{"formula": "dissociation of adsorbed cyclo[CCH₂CH₂CH(O)CHCH₂CH₂CH] into cyclo[CCH(O)CH₂CH₂CCHCH₂CH₂]* and H* on Ru(0001)", "xc": "rev-vdW-DF2", "remark": "this method missed its lab check", "forward activation barrier from the adsorbed reactant [eV]": 0.26}
{"formula": "the reaction BF2* → BF* + F* on Mo(111)", "xc": "optB88-vdW//rev-vdW-DF2", "remark": "the same calculation in rev-vdW-DF2 missed its lab check", "forward activation barrier from the adsorbed reactant [eV]": 0.50}